First-principles data

Task: estimate the HSE03 result for RbMg4ScAs4 (P2/m) (+1% biaxial strain in the (001) plane).
Answer: theoretical band gap 0.99 eV

Task: estimate the GW (G₀W₀@PBE) result for cassiterite (stannic oxide) (biaxially strained by +2.4% in the (110) plane).
Answer: theoretical band gap 1.03 eV
As measured, SnO2 (P42/mnm) has a band gap of 3.7 eV (n-type).

Q: What does LDA give for hexagonal MnGa2SiO6 (P-6m2)?
A: The theoretical band gap is 0.00 eV.

Q: What does PBE give for cubic AgCu2Ti (F-43m)?
A: The theoretical band gap is 0.00 eV.